1. amorphous InGaZnO4 quenched at 3 K/ps, In atom (neighbours O at 2.09, 2.09, 2.13, 2.14 and 2.21 Å; nearest metal Ga at 3.04 Å; 5.07 Å from the defect) at an O vacancy (charge +1; the missing O was bonded to 3 In and 1 Zn; nearest metals In at 2.1 Å, Zn at 2.2 Å, In at 2.6 Å, In at 3.1 Å and In at 3.3 Å): HSE06 on r2SCAN geometries (remark: not checked against measurements; a learned potential made the glass; it may ionize in a larger cell; this method's Ga and In couplings were 30 to 70% too small in two measured radicals; the isotropic part lacks core polarization; this form is never the stable one in HSE06) isotropic hyperfine constant A_iso of ¹¹⁵In 296 MHz, principal hyperfine parameter Aii of ¹¹⁵In (smallest in magnitude) 292 MHz, intermediate-magnitude principal value of the ¹¹⁵In hyperfine tensor 293 MHz, principal ¹¹⁵In hyperfine coupling constant of greatest magnitude 303 MHz